{"formula": "bilayer of BiTeBr (Te-Bi-Br from the bottom) on BiTeBr (Br-Bi-Te from the bottom) in AcB CaB stacking", "case": "sites lettered from the bottom, anions in capitals", "xc": "HSE06 on r2SCAN+rVV10 geometries", "remark": "not checked against measurements", "V_top − V_bottom (mean electrostatic potential at each layer's atoms) [mV]": -36.1}
{"formula": "OH adsorbed on Ni-terminated δ-Ni2Si(100) (axes b < a < c) precovered with 13.4 Si per nm²", "case": "1.05 nm² cell", "xc": "rev-vdW-DF2", "remark": "the surface itself rearranges", "Bader net charge Q_ads [e]": -0.82, "adsorption-induced work function change [eV]": -0.06, "wavenumber of the stiffest harmonic adsorbate mode [cm-1]": 3611}
{"formula": "LiF(100)", "case": "ligand transfer F* + SiCl4 → Cl* + SiFCl3, which hands Cl to a top Li atom (originally bonded to 5 F), 1.18 nm² cell", "xc": "ωB97M-V//r2SCAN+rVV10", "remark": "r2SCAN+rVV10 missed its lab check on barriers; a higher saddle may lie on the way; a lower path may exist; the saddle covers only a later part of the step; the saddle covers only part of the step", "backward barrier from the adsorbed product state [eV]": 1.23}
{"formula": "amorphous InGaZnO_x (In/Ga/Zn molar ratio 5/1/3)", "case": "O atom (bonded to 3 In and 1 Zn; 2.74 Å from the defect) at an O vacancy with one H 2.5 Å away (charge -1; as H on metal; the missing O was bonded to 3 In and 1 Zn; the metals nearest to the vacant site are In at 1.6 Å, In at 1.8 Å, Zn at 2.7 Å, In at 2.7 Å and In at 3.3 Å)", "xc": "LAK on r2SCAN geometries", "remark": "such values missed their lab check; a learned potential made the glass; metals trap two of the electrons, and in HSE06 such forms are almost never as stable as charge +1", "NQCC C_Q for ¹⁷O [MHz]": 1.88}
{"formula": "amorphous InGaZnO_x (In/Ga/Zn molar ratio 2/1/3)", "case": "Zn atom (bonded to 4 O at 1.95 to 2.13 Å), defect-free, quenched sample 5", "xc": "HSE06 on r2SCAN geometries", "remark": "such values missed their lab check; a learned potential made the glass", "nuclear quadrupole coupling constant C_Q of ⁶⁷Zn [MHz]": 22.3}
{"formula": "one adsorbed Co atom on an Al(111) substrate", "xc": "transition-state theory on RPBE with r2SCAN+rVV10's prefactor", "remark": "the same calculation in r2SCAN+rVV10 missed its lab check on barriers; the adatom is metastable, as it's lower once it enters or rearranges the surface; functionals disagree on its spin; the prefactor is assumed, and may be tenfold off", "rate per path of the adatom exchange mechanism with a surface-layer atom at 25 °C [s⁻¹]": 2.3e+10, "rate per path of the adatom exchange mechanism with a surface-layer atom at 100 °C [s⁻¹]": 6.4e+10}
{"formula": "ZnSnO3 glass", "case": "reaction Sn-O + HF → Sn-F + H-O of one molecule with one Sn-O bond, at one 2.08 Å bond picked as typical, with the attacked Sn bonded to 6 O, and the leaving O to 2 Zn and 2 Sn at angles of 100°, 102° and 129° to the bond", "xc": "rev-vdW-DF2 on r2SCAN+rVV10 geometries", "remark": "the same calculation in r2SCAN+rVV10 missed its lab check on reaction energies; a learned potential made the glass; other bonds change too; the search is unsure in glasses with a metal; the molecule falls apart with no barrier; the attacked bond doesn't fully break; includes a lasting rearrangement of the glass", "energy change on reaction, starting from the free gas and the gas-free glass (negative when favoured) [eV]": 0.00}
{"formula": "cubic columbium carbide", "sg": "Fm-3m", "case": "vacancy-assisted Ge migration, on Nb's site, paired with a vacancy of Nb", "xc": "RPBE on r2SCAN geometries", "remark": "not checked against measurements; the ideal crystal is unstable in this method; activation energies built on it missed their lab check", "activation energy for migration in three dimensions [eV]": 4.00, "E_saddle,max (solute hops) − E_min (solute–vacancy pair) [eV]": 1.20}
{"formula": "amorphous InGaZnO_x (In/Ga/Zn molar ratio 1/4/1)", "case": "O atom (bonded to 1 In, 2 Ga and 1 Zn; to 1 In, 1 Ga and 1 Zn without the defect; 2.48 Å from the defect) at an O vacancy holding one H (charge -1; as H on metal; the missing O was bonded to 1 In, 1 Ga and 1 Zn; nearest metals Ga at 1.5 Å, In at 1.8 Å, Zn at 2.3 Å, In at 3.4 Å and Ga at 3.6 Å)", "xc": "LAK on r2SCAN geometries", "remark": "such values missed their lab check; a learned potential made the glass; metals trap two of the electrons, and in HSE06 such forms are almost never as stable as charge +1", "NQCC C_Q for ¹⁷O [MHz]": -3.24}
{"formula": "a-InZnO (In:Zn = 5:1)", "case": "O atom (bonded to 4 In; 3.77 Å from the defect) at interstitial H (charge -1; as H on metal; nearest metals In at 1.7 Å, In at 2.5 Å, In at 3.1 Å, In at 3.3 Å and In at 3.4 Å)", "xc": "DFT-r2SCAN", "remark": "such values missed their lab check; a learned potential made the glass; usually not the lowest form at this charge; includes a lasting rearrangement of the glass", "NQCC C_Q for ¹⁷O [MHz]": 1.81, "η_Q": 0.75}
{"formula": "tetragonal ordered Ga0.5Al0.5Sb", "sg": "P-4m2", "case": "C dopant on an Al site (C_Al), an ordered alloy", "xc": "DFT-HSE06", "remark": "spin-orbit coupling matters here, and is left out; this method missed its lab check", "(1+/0) defect level above the top of the valence band [eV]": 0.73, "donor ionization energy (1+/0) [eV]": 0.37}
{"formula": "a shorted capacitor of polar (Pca21) ZrO2 (001) between W(110) electrodes", "case": "8 cation planes thick, bcc W strained to fit the film, abrupt single-domain model, polarization counted from cubic fluorite, with 1/2 F added for each outermost cation at its top interface, polarized toward the top interface", "xc": "PBEsol on r2SCAN+rVV10 geometries", "remark": "not checked against measurements", "shift in the top-electrode electron injection barrier, referenced to the stoichiometric interface [eV]": -0.16}
{"formula": "monoclinic ordered Sc0.125Al0.875N", "sg": "Cm", "case": "Nb dopant on an Al site (Nb_Al), an ordered alloy, on the 2a site with 4 N neighbours at a mean 1.91 Å", "xc": "DFT-r2SCAN", "r_min(Nb–N), charge state q = -2 [angstrom]": 2.10, "displacement of Nb from the lattice site in charge state -2 [angstrom]": 0.54}
{"formula": "a-InGaO (In:Ga = 1:5)", "case": "O atom (bonded to 1 In and 2 Ga; 3.09 Å from the defect) at an O vacancy holding two H (charge 0; as two H on metals; the missing O was bonded to 3 Ga; nearest metals Ga at 1.9 Å, Ga at 1.9 Å, Ga at 2.1 Å, Ga at 3.1 Å and Ga at 3.6 Å)", "xc": "LAK on r2SCAN geometries", "remark": "such values missed their lab check; a learned potential made the glass", "NQCC C_Q for ¹⁷O [MHz]": 4.42}
{"formula": "a-InZnO (In:Zn = 1:3)", "case": "In atom (bonded to 4 O and 1 H; to 5 O without the defect; 2.02 Å from the defect) at an O vacancy holding one H (charge +1; as H on metal; the missing O was bonded to 1 In and 3 Zn; nearest metals Zn at 1.8 Å, In at 2.1 Å, Zn at 2.5 Å, Zn at 2.6 Å and Zn at 2.9 Å)", "xc": "HSE06 on r2SCAN geometries", "remark": "such values missed their lab check, which had only other elements; a learned potential made the glass; the sign means little, as η is near 1", "¹¹⁵In quadrupolar coupling constant C_Q [MHz]": -192}
{"formula": "monoclinic indium gallium zinc oxide", "sg": "P2/m", "case": "Li-Mg pair (Li_Zn–Mg_Zn), Ga and Zn ordered in rows, charge +1, spin 1, about Cs symmetry, nucleus: Ga with 5 O at 1.87 to 2.12 Å, 1.92 Å from the atom with the most spin, mean of 2 alike", "xc": "PBEsol on HSE06 geometries", "remark": "the isotropic part lacks core polarization", "⁶⁹Ga isotropic hyperfine coupling [MHz]": -34.4, "⁶⁹Ga anisotropic hyperfine parameter b (A∥ = a + 2b) [MHz]": -0.49}